optB88-vdW predicts that rhombohedral C1 N1 Ti2 in R$\bar{3}$m, #166 (+6.75% shear strain between [0001] and [11-20]) has a DOS near E$_F$ (about ±0.2 eV) of 0.336 states/eV per atom and a Fermi velocity averaged over the Fermi surface of 5.749 10⁵ m/s.

PET-OMat-S (machine-learned potential) gives PtNiGe2 in Pmn21 a V/N of 15.5 Å3/atom.

GGA-PBE gives rhombohedral LiBiO$_2$ (lithium bismuth oxide) in R$\bar{3}$m, #166 a calculated band gap of 1.20 eV.

PBE+D3 predicts that rhombohedral Ge9 Si1 in R3m, #160 (-3.6% biaxial strain in the (0001) plane) has a V/N of 22.1 Å3/atom.

r²SCAN predicts that monoclinic Sr-Ca-Cd-Bi compound SrCaCd$_4$Bi$_4$ in P2/m, #10 (+3% biaxial strain in the (001) plane) (remark: doubtful: the average over energy may be far from the value at the Fermi level itself, and can even change the other way) has a DOS near E$_F$ (about ±0.2 eV) of 0.026 states/eV per atom.

r²SCAN predicts that orthorhombic In$_4$GaSb$_5$ (indium gallium antimonide) in Imm2, #44 has a V/N of 33.9 Å3/atom.

LDA predicts that Sc2InN3 in P-3m1 has a single-crystal elastic constant C33 of 402.7 GPa, a single-crystal elastic constant C44 of 107.4 GPa, an isotropic Poisson ratio (VRH) of 0.247, an aggregate compressional wave velocity V$_P$ of 8.059 km s⁻¹, a speed of sound (shear waves, polycrystal) of 4.670 km s⁻¹ and a Debye temperature from elastic constants of 686.0 K.

rVV10 gives monoclinic Se1 Te1 W1 in Cm, #8 a d$_{min}$(Te–first shell) of 2.746 Å and a largest Te–ligand distance in the first coordination shell of 2.768 Å.